Computed values

crystal & case & theory & remark & hole barrier height from the Fermi level to the oxide VBM [eV] \\
\hline
amorphous SiO$_{2}$ layer between (001)-oriented TaN electrodes with an added O coverage of 4.0 nm⁻² & at interface 1 & HSE06 & one small model of the interface; this method failed its lab check on electron barriers & 4.13 \\
amorphous Al$_{2}$O$_{3}$ layer between (001)-oriented TiN electrodes with an added O coverage of 5.2 nm⁻² & at interface 2 & r²SCAN & one small model of the interface; the same calculation in HSE06 failed its lab check on electron barriers & 2.39 \\